{"formula": "low-density a-InGaZnO4 (ρ = 5.53 g/cm³)", "case": "O atom (neighbours Ga at 1.80 Å (which has 4 O), Zn at 1.95 Å (4 O), In at 2.08 Å (3 O); 1.72 Å from the defect) at an O vacancy (charge 0; the missing O was bonded to 3 In and 1 Ga; nearest metals In at 2.2 Å, Ga at 2.2 Å, In at 2.4 Å, In at 2.8 Å and In at 3.0 Å), 1 eV line broadening, absolute energy scale set by the measured peak of ZnO", "xc": "r2SCAN with a full core hole", "remark": "not checked against measurements; a learned potential made the glass", "peak cross-section of the O K-edge absorption (1st of 3 peaks) [Mb]": 0.96, "peak cross-section of the O K-edge absorption (2nd of 3 peaks) [Mb]": 1.18, "peak cross-section of the O K-edge absorption (3rd of 3 peaks) [Mb]": 0.57}